We ran DFT-r2SCAN on CaRhGeH [P4/nmm] and found that its formation energy from the elements is -0.77 eV/atom.

When MgSeO₄ [#63] is calculated with r2SCAN+rVV10, the magnetic moment is 0.00 μ_B/atom.

When InHSe₂ [#36] is calculated with vdW-DF-cx, the magnetic moment is 0.00 μ_B/atom.

We ran DFT-r2SCAN on Zr5F16 [P4/nnc] and found that its static dielectric constant is 12.5.

We ran r2SCAN+rVV10 on LiScSe₂ [#166] (remark: without LO-TO splitting) and found that its maximum zone-center phonon frequency (no LO-TO splitting) is 322 1/cm.

When Na3ScCl6 [P21/c] is calculated with r2SCAN+rVV10, the formation energy from the elements is -2.30 eV/atom.

We ran DFT-HSE06 on Zn₂Se₇ [#5] and found that its calculated minimum direct band gap is 1.66 eV.

We ran r2SCAN, of the electrons alone, at long wavelengths on Na₂Al₂O(BO₃)₂ [#5] and found that its optical refractive index is 1.545 and its birefringence Δn is 0.077.

When CsI₂Br [#62] is calculated with DFT-r2SCAN, the frequency of the highest optical mode at q = 0 neglecting LO–TO splitting is 163 1/cm.

We ran DFT-r2SCAN on Li₁₂Cd₃Al₃Sn₂ [#160] and found that its formation energy from the elements is -0.30 eV/atom.

When RuRhSb₂ [#4] is calculated with DFT-r2SCAN, the calculated band gap is 0.00 eV.

When Li2NiSi [P4/nmm] is calculated with DFT-r2SCAN, the resistivity ρ at 300 K is 16.3 μΩ·cm.

We ran DFT (LDA) on Y₃Ag₅ [#189] and found that its magnetic moment is 0.00 μ_B/atom.

We ran DFT-r2SCAN on MgTiTeO₆ [#149] and found that its average volume per atom is 11.2 Å3/atom.

When NaBeN [#187] is calculated with r2SCAN+rVV10, the ρ is 2.57 g/cm3, the E_compound − E_competing phases is 79 meV atom⁻¹ and the atomisation energy per atom is 3.97 eV/atom.

We ran r2SCAN+rVV10 on K₃Pd₄Bi₄ [#6] and found that its transport spin polarization (negative if minority spins dominate) is 0.0 %, its √⟨v_F²⟩ is 4.20 10⁵ m/s, its minimum directional plasma frequency is 1.11 eV, its resistivity–mean free path product is 46.1 10⁻¹⁶ Ω m², its ρ0λ along the optimal transport axis is 22.6 10⁻¹⁶ Ω m² and its resistivity–mean free path product along the least favorable axis is 141.0 10⁻¹⁶ Ω m².